DFT results

GGA-PBEsol predicts that Ba2 La1 O6 Sb1 (C2/m) (at 3 GPa) has a computed VBM–CBM gap of 4.13 eV.
GGA-PBEsol predicts that Cr1 Mo2 N3 (P-6m2) has a density of states within about 0.2 eV of the Fermi energy of 0.624 states/eV per atom.
PET-OMAD-S (machine-learned potential) gives Hg1 Pb1 Se1 Te1 (Pmm2) a volume per atom of 36.6 Å3/atom.
SCAN predicts that theta-Al2O3 (C2/m) has a me* of 0.39 mₑ.